First-principles data

At the GGA-PBE level, rhombohedral NaLiNb₂O₆ (R3, no. 146) (ε_biax = +2% in the (0001) plane) shows a harmonic mean of the directional hole effective masses of 3.089 m₀.
At the r²SCAN level, cubic GeTi₂SnO₆ (Fm3̄m, no. 225) shows a harmonic mean of the directional hole effective masses of 0.414 m₀.
According to PBE+D3(BJ), trigonal InAlN₂ (P3m1, no. 156) has a harmonic mean of the directional hole effective masses of 0.412 m₀.
According to GGA-PBEsol, tetragonal Ba₃Zr₂TiO₉ (P4/mmm, no. 123) (remark: doubtful) has a harmonic mean of the directional hole effective masses of 1.304 m₀.
According to GGA-PBE, rhombohedral CdZn₃Te₄ (R3m, no. 160) has a harmonic mean of the directional hole effective masses of 0.188 m₀.
At the GGA-PBEsol level, monoclinic Ag₆S₂HCl (C2, no. 5) (remark: doubtful) shows a harmonic mean of the directional hole effective masses of 0.978 m₀.
According to MS2, rhombohedral GaBN₂ (R3m, no. 160) (at a pressure of 5 GPa) has a harmonic mean of the directional hole effective masses of 0.563 m₀.
At the r²SCAN level, kyanite (Al₂SiO₅) (uniaxial [001] strain of -1.5%) shows a harmonic mean of the directional hole effective masses of 2.469 m₀, an E_strain of 2.297 meV per atom and a longitudinal stress in uniaxial tension (+) or compression (−) of -5.000 GPa.
At the PW91 level, Zn6S3SeTe2 (P3m1) shows a harmonic mean of the directional hole effective masses of 0.290 m₀.
At the GGA-PBEsol level, rhombohedral InAlPAs (R3m, no. 160) shows a harmonic mean of the directional hole effective masses of 0.153 m₀.
At the DFT-LDA level, rhombohedral InAlO₃ (R32, no. 155) (uniaxial [11̄00] strain of +2.25%) (remark: doubtful) shows a harmonic mean of the directional hole effective masses of 1.579 m₀.
At the GGA-PBEsol level, trigonal MgZnSe₂ (P3m1, no. 156) shows a harmonic mean of the directional hole effective masses of 0.333 m₀.
According to GGA-PBE, monoclinic ZnV₂O₆ (zinc metavanadate) (C2, no. 5) (ε_biax = +0.8% in the (001) plane) (remark: doubtful: this method may have relaxed the cell to another structure than the given one) has a harmonic mean of the directional hole effective masses of 2.310 m₀, an E_strain of 0.473 meV per atom and an average in-plane normal stress (+ tensile, − compressive) of 0.704 GPa.
At the r²SCAN level, monoclinic Ta₃VN₄O₄ (Cm, no. 8) (at the lattice parameters of Ta₃NbN₄O₄) shows a harmonic mean of the directional hole effective masses of 1.183 m₀.
At the rev-vdW-DF2 level, trigonal WMoSe₃Te (P3m1, no. 156) (-2.25% axial strain along [112̄0] at fixed cross-section) shows a harmonic mean of the directional hole effective masses of 1.310 m₀, an E_strain of 6.415 meV per atom and a longitudinal stress in uniaxial tension (+) or compression (−) of -4.224 GPa.
According to r²SCAN, LuNbO4 (P-4m2) (at 8 GPa) has a harmonic mean of the directional hole effective masses of 1.441 m₀.
At the GGA-PBE level, monoclinic LiTl₂Bi₃Se₆ (C2/m, no. 12) shows a harmonic mean of the directional hole effective masses of 0.306 m₀.
At the BLYP level, Mg2SSe (P3m1) (at 2 GPa) shows a harmonic mean of the directional hole effective masses of 0.677 m₀.
According to AM05, ferroelectric LiNbO3 (R3c) has a harmonic mean of the directional hole effective masses of 1.801 m₀.
At the GGA-PBE level, Ag2PbSnSe4 (I-4) (+1.12% shear strain between [110] and [001]) (remark: doubtful) shows a harmonic mean of the directional hole effective masses of 0.740 m₀.
According to GLLB-SC, BaZn2F6 (P-3m1) (remark: doubtful) has a harmonic mean of the directional hole effective masses of 5.659 m₀.
According to DFT-LDA, trigonal Al₃PAsSb (P3m1, no. 156) has a harmonic mean of the directional hole effective masses of 0.252 m₀, a polycrystalline shear modulus in the Voigt-Reuss-Hill approximation of 40.04 GPa, a Hill-averaged Young's modulus of 100.9 GPa, a C11 of 130.2 GPa and a C12 of 42.71 GPa.
According to r²SCAN, a two-dimensional (2D) nanosheet of PdTe₂ (palladium ditelluride) (-2% in-plane biaxial strain) has a harmonic mean of the directional hole effective masses of 0.358 m₀, an E_strain of 6.470 meV per atom and a mean normal membrane stress (tension positive) of -0.791 N/m.
At the GGA-PBE level, orthorhombic Cs₂TaNbO₆ (Pmm2, no. 25) (ε_biax = -3.6% in the (001) plane) (remark: doubtful) shows a harmonic mean of the directional hole effective masses of 1.544 m₀.